Computed values

RPBE predicts that GaSb in F4̄3m (compressed along the [110] axis, cell otherwise free to relax) has a true compressive stress (at 0.8% compressive strain) of 0.58 GPa, a true compressive stress (at 2% compressive strain) of 1.52 GPa, a true compressive stress (at 4% compressive strain) of 3.17 GPa, a true compressive stress (at 6% compressive strain) of 4.96 GPa, a true compressive stress (at 8% compressive strain) of 6.81 GPa and a true compressive stress (at 10% compressive strain) of 8.68 GPa.
r2SCAN gives PtAl₂ in Fm3̄m (fluorite structure, uniaxial compression along [111], other stress components relaxed) (remark: past the first instability in r2SCAN) a true compressive stress (at 20% compressive strain) of 30.2 GPa, a true compressive stress (at 22% compressive strain) of 32.8 GPa and a true compressive stress (at 24% compressive strain) of 31.9 GPa.
RPBE predicts that InAs in F-43m (in compression along [110], other stresses relaxed) has a true compressive stress (at 12% compressive strain) of 9.60 GPa.